When gaseous Hf(vinyl)(NMe2)3⁺ (doublet, cation of: tris(dimethylamido)(vinyl)hafnium) is calculated with ωB97X-D3(BJ), the Hirshfeld charge on the Hf atom is 0.71 e, the Hirshfeld charge on the vinyl ligand is -0.06 e, the least positive Hirshfeld charge on one dimethylamido ligand is -0.03 e, the most positive Hirshfeld charge on one dimethylamido ligand is 0.39 e, the Hirshfeld spin population on the Hf atom is -0.01 and the Hirshfeld spin population on the vinyl ligand is 0.01.